formula  space group  experimental value  method  calculated energy band gap [eV]
RbNaFe2I8  P-3  -  HSE  2.33
HgBaF6  R-3m, rhombohedral  -  HSE  2.46
TiAl2Sr3O9  P-3m1, trigonal  -  HSE  0.00
ZnGdCsTeSe2  Cmcm, orthorhombic  -  HSE  2.74
PtHfSi2  Cmcm, orthorhombic  -  r²SCAN  0.00
RhInSr3O6  R-3c, rhombohedral  -  HSE  3.31
L12 Ga3Np  -  -  r²SCAN  0.00
Sr2Se3  C2/c, monoclinic  -  r2SCAN+rVV10  1.96
AlCoSc4  F-43m, cubic  -  r²SCAN  0.00
U3SrBa2N8  R3m, rhombohedral  -  HSE  2.33
CuBiO2  R-3m, rhombohedral  -  HSE  1.66
Pu2Tl3NaSe6  C2/m, monoclinic  -  HSE  0.81
Al2Ga3Zr  Cmmm, orthorhombic  -  r²SCAN  0.00
VAm6O12  R-3, rhombohedral  -  HSE  0.00
ordered Mg0.75Hg0.25Se  Pmn21, orthorhombic  -  HSE  2.57
Zr5Co4Ni  P4/mmm  -  r²SCAN  0.00
Cs3SrPb2F9  P-3m1  -  HSE  5.27
CdPb2Cs3Br9  P-3m1, trigonal  -  HSE  2.84
Ag8Ba2Se7  Pmn21, orthorhombic  -  HSE  1.26
In5CuSe8  F-43m, cubic  In5CuSe8 (phase not stated): band gap = 1.15 eV  HSE  0.32
Mg3Fe3(PO4)4  P1  -  r2SCAN+U  3.29
Lu3Se4O12F  P63, hexagonal  -  HSE  6.25
Ge2OF2  C2/m, monoclinic  -  r2SCAN+rVV10  3.50
BiY4As3  P63/mmc, hexagonal  -  HSE  0.00